DFT results

| formula | symmetry | system | method | density of states within about 0.2 eV of the Fermi level [states/eV per atom] |
|---|---|---|---|---|
| HfNb3 | P2/m | - | GGA-PBE | 1.409 |
| WNbS2Se2 | P3m1 | +0.8% biaxial strain in the (0001) plane | LDA | 0.467 |